Calculated properties

- RuHfPb₂O₆ (I4/m), (100) surface, 8.5 Å thick film: r2SCAN average nearest-neighbour interatomic distance 2.057 Å, film thickness (nucleus to nucleus) 8.197 Å, minimum nearest-neighbour distance 1.773 Å
- NiPtCo₂ (I4/mmm), (100) surface, 5.4 Å thick film: r2SCAN average nearest-neighbour interatomic distance 2.513 Å, film thickness (nucleus to nucleus) 3.626 Å, minimum nearest-neighbour distance 2.494 Å
- Pt₅Ge (C2/m), (110) surface, 13.4 Å thick film: r2SCAN average nearest-neighbour interatomic distance 2.529 Å, film thickness (nucleus to nucleus) 11.60 Å, minimum nearest-neighbour distance 2.478 Å
- SbSeCl (C2/m), 2D slab, layer count 2: HSE06+D3 average nearest-neighbour interatomic distance 2.660 Å, height difference Δz between the highest and lowest atoms 9.699 Å, average interlayer spacing 6.320 Å
- K₂BF₆ (Cm), (010) surface, 5.2 Å thick film: r2SCAN average nearest-neighbour interatomic distance 1.799 Å, film thickness (nucleus to nucleus) 4.799 Å, minimum nearest-neighbour distance 1.385 Å
- Ti₂Ga₂O₇ (P2₁/c), (010) surface, 4.9 Å thick film: HSE06 average nearest-neighbour interatomic distance 1.835 Å, film thickness (nucleus to nucleus) 3.851 Å, minimum nearest-neighbour distance 1.778 Å
- ScYGe₂ (Pmc2₁), (010) surface, 11.1 Å thick film: r2SCAN average nearest-neighbour interatomic distance 2.718 Å, film thickness (nucleus to nucleus) 9.899 Å, minimum nearest-neighbour distance 2.554 Å
- ZrNiCuAl (P-6m2), (11-20) surface, 6.2 Å film: r2SCAN average nearest-neighbour interatomic distance 2.489 Å, film thickness (nucleus to nucleus) 4.211 Å, minimum nearest-neighbour distance 2.375 Å